The (001) surface of rutile SnO2 in P42/mnm (8.0 Å film) was studied in DFT-r2SCAN, where its theoretical smallest valence-to-conduction band gap at the same k-point equals 1.008 eV. As measured, SnO2 (P42/mnm) has a band gap of 3.5 eV (n-type electrode).